{"formula": "Mg2HgCo3O6", "sg": "P3m1", "xc": "DFT (PBE)", "volume [Å³ per atom]": 10.7}
{"formula": "FeSi-type RuSi", "xc": "PET-OMat-S (machine-learned potential)", "bulk modulus [GPa]": 192}